{"compound": "K2BeH4", "space_group": "P21/m", "method": "r2SCAN+rVV10", "mass density [g cm⁻³]": 1.37, "energy above the lowest-energy combination of other phases [meV per atom]": 30, "cohesive energy [eV/atom]": 2.52}
{"compound": "AlCuI4", "space_group": "I-4, No. 82", "method": "DFT (r2SCAN)", "mass density [g cm⁻³]": 4.37, "energy above the lowest-energy combination of other phases [meV per atom]": -24, "cohesive energy [eV/atom]": 2.69}
{"compound": "HgPt2Sc2", "space_group": "P4mm, No. 99", "method": "r2SCAN+rVV10", "mass density [g cm⁻³]": 12.34, "cohesive energy [eV/atom]": 5.26, "Fermi-level density of states [per eV per atom]": 0.491}
{"compound": "Nb2O7Sr2", "space_group": "Imma, No. 74", "method": "DFT (r2SCAN)", "mass density [g cm⁻³]": 5.17, "energy above the lowest-energy combination of other phases [meV per atom]": 38, "cohesive energy [eV/atom]": 6.47, "experiment": "Nb2O7Sr2 (Cmc21): density 5.1 g/cm³ (X-ray density)"}
{"compound": "Ca3Li4N6Si2", "space_group": "C2/m, No. 12", "method": "DFT (r2SCAN)", "mass density [g cm⁻³]": 2.86, "energy above the lowest-energy combination of other phases [meV per atom]": 8, "cohesive energy [eV/atom]": 4.53}
{"compound": "AcGa3Ni2", "space_group": "Cmcm, No. 63", "method": "DFT (r2SCAN)", "mass density [g cm⁻³]": 8.84, "energy above the lowest-energy combination of other phases [meV per atom]": -9, "cohesive energy [eV/atom]": 4.11, "Fermi-level density of states [per eV per atom]": 0.44}
{"compound": "HoSe3", "space_group": "Cmcm, No. 63", "method": "vdW-DF-cx", "mass density [g cm⁻³]": 7.43, "energy above the lowest-energy combination of other phases [meV per atom]": -12, "Fermi-level density of states [per eV per atom]": 0.19}
{"compound": "Ge2LaNi2", "space_group": "I4/mmm, No. 139", "method": "r2SCAN+rVV10", "mass density [g cm⁻³]": 7.79, "energy above the lowest-energy combination of other phases [meV per atom]": -26, "cohesive energy [eV/atom]": 5.15, "Fermi-level density of states [per eV per atom]": 0.78}
{"compound": "BaLa4Y5", "space_group": "P-6m2, No. 187", "method": "DFT (PBE)", "mass density [g cm⁻³]": 5.24, "cohesive energy [eV/atom]": 3.94, "Fermi-level density of states [per eV per atom]": 1.48}
{"compound": "MgMnAu5Zn3", "space_group": "R3m", "method": "DFT (r2SCAN)", "mass density [g cm⁻³]": 12.99, "energy above the lowest-energy combination of other phases [meV per atom]": 10, "cohesive energy [eV/atom]": 2.97, "Fermi-level density of states [per eV per atom]": 0.28}
{"compound": "Cs3YAsO3(AsO4)", "space_group": "P3m1", "method": "DFT (r2SCAN)", "mass density [g cm⁻³]": 4.82, "energy above the lowest-energy combination of other phases [meV per atom]": -4, "cohesive energy [eV/atom]": 4.64}
{"compound": "Heusler YPd2Pb", "space_group": "Fm-3m", "method": "DFT (r2SCAN)", "mass density [g cm⁻³]": 10.55, "energy above the lowest-energy combination of other phases [meV per atom]": 11, "cohesive energy [eV/atom]": 4.53, "Fermi-level density of states [per eV per atom]": 0.46}
{"compound": "AgScS2", "space_group": "Cm", "method": "DFT (r2SCAN)", "mass density [g cm⁻³]": 4.60, "energy above the lowest-energy combination of other phases [meV per atom]": 36, "cohesive energy [eV/atom]": 4.59}
{"compound": "MoSn3Ti4", "space_group": "P-31m, No. 162", "method": "DFT (r2SCAN)", "mass density [g cm⁻³]": 7.14, "energy above the lowest-energy combination of other phases [meV per atom]": 69, "cohesive energy [eV/atom]": 4.57, "Fermi-level density of states [per eV per atom]": 0.56}
{"compound": "PtAl12", "space_group": "Cmmm", "method": "DFT (r2SCAN)", "mass density [g cm⁻³]": 4.05, "energy above the lowest-energy combination of other phases [meV per atom]": 42, "cohesive energy [eV/atom]": 3.94, "Fermi-level density of states [per eV per atom]": 0.33}
{"compound": "Ta2O5", "space_group": "I41/amd", "method": "DFT (PBEsol)", "mass density [g cm⁻³]": 7.61, "experiment": "Ta2O5 (phase not stated): density 8.2 g/cm³ (given as specific gravity)"}
{"compound": "WTe2", "space_group": "Pnma", "method": "r2SCAN+D4", "mass density [g cm⁻³]": 9.15, "energy above the lowest-energy combination of other phases [meV per atom]": -70, "Fermi-level density of states [per eV per atom]": 0.13, "experiment": "WTe2 (orthorhombic, Pmn21): density 9.44 g/cm³"}
{"compound": "ScCl", "space_group": "R-3m", "method": "r2SCAN+rVV10", "mass density [g cm⁻³]": 2.91, "energy above the lowest-energy combination of other phases [meV per atom]": -5, "cohesive energy [eV/atom]": 4.50, "Fermi-level density of states [per eV per atom]": 0.59}
{"compound": "Hf2CH", "space_group": "P3m1, No. 156", "method": "BEEF-vdW", "mass density [g cm⁻³]": 12.11, "Fermi-level density of states [per eV per atom]": 0.47}
{"compound": "BPd6", "space_group": "P2/c, No. 13", "method": "DFT (r2SCAN)", "mass density [g cm⁻³]": 11.00, "energy above the lowest-energy combination of other phases [meV per atom]": 35, "cohesive energy [eV/atom]": 4.56, "Fermi-level density of states [per eV per atom]": 0.63}
{"compound": "PZr", "space_group": "Fm-3m, No. 225", "method": "DFT (PBE)", "mass density [g cm⁻³]": 5.49, "energy above the lowest-energy combination of other phases [meV per atom]": 46, "cohesive energy [eV/atom]": 6.22, "Fermi-level density of states [per eV per atom]": 0.47, "experiment": "density 5.43 g/cm³ (α, X-ray)"}
{"compound": "Ru2Si2Sr", "space_group": "I4/mmm, No. 139", "method": "DFT (r2SCAN)", "mass density [g cm⁻³]": 6.26, "cohesive energy [eV/atom]": 5.48, "Fermi-level density of states [per eV per atom]": 0.36}
{"compound": "BaCo2Ge2", "space_group": "I4/mmm, No. 139", "method": "DFT (r2SCAN)", "mass density [g cm⁻³]": 6.59, "energy above the lowest-energy combination of other phases [meV per atom]": 53, "cohesive energy [eV/atom]": 4.18, "Fermi-level density of states [per eV per atom]": 0.29}
{"compound": "LaTh2Ni2", "space_group": "Cmmm", "method": "r2SCAN+rVV10", "mass density [g cm⁻³]": 9.78, "energy above the lowest-energy combination of other phases [meV per atom]": 54, "cohesive energy [eV/atom]": 5.60, "Fermi-level density of states [per eV per atom]": 1.15}